Computed values

* strontium selenite(100) surface (space group Pnma), 12.5 Å thick film: HSE E$_{surf}$ 0.25 J/m²
* KAgRuCl$_6$ (space group P312): r²SCAN a-axis lattice constant 6.673 Å, lattice constant c 6.628 Å
* HgI2 (space group I41/amd), sheet, 2 layers: r²SCAN+D3(BJ) CBM depth below vacuum 4.56 eV
* MoCo$_2$(001) surface (space group Cmcm), 4.1 Å thick film: HSE (remark: doubtful: it includes the strain energy of another functional's geometry) E$_{surf}$ 1.02 J/m²
* Cd$_2$SnGeAs$_4$ (space group I$\bar{4}$2m), point defect V$_{Sn}^{0}$, 32-atom cell, μ$_i$ = μ$_i$(pure element): PET-OMat-S (machine-learned potential) energy of formation 2.67 eV
* Ga$_3$AlAs$_2$Sb$_2$ (space group Pm), point defect As$_{Sb}^{0}$ (next to 4 Ga), 32 atoms per supercell: MN15 calculated widest band gap in the vicinity of the Fermi level 1.907 eV, calculated HOMO-LUMO energy gap ΔE$_{HL}$ 1.907 eV
* Y3Co (space group Pnma), (001) surface, 9.3 Å film: r²SCAN E$_{surf}$ 1.18 J/m²
* D024 TiPt$_3$(0001) surface (space group P6$_3$/mmc), 4.5 Å thick film: r²SCAN calculated band gap 0.00 eV
* Ta$_3$WRu$_2$ (space group P4/mmm): MS-B86bl density of states within about 0.4 eV of the Fermi energy 0.743 states/eV per atom
* monoclinic Co1 O6 Re1 Sr2 (space group P2_1/c), neutral cobalt antisite on the strontium site, 40-atom cell, from the pure elements: WC (remark: not the ground state; doubtful: it includes the strain energy of another functional's geometry) energy of formation 6.92 eV
* Pt$_7$SnSb$_2$(100) surface (space group I4/mmm), 5.9 Å thick film: HSE electron work function 4.73 eV
* Ta$_2$V$_3$Sn (space group P6$_3$/mmc): HSE density of states within about 0.4 eV of the Fermi energy 0.870 states/eV per atom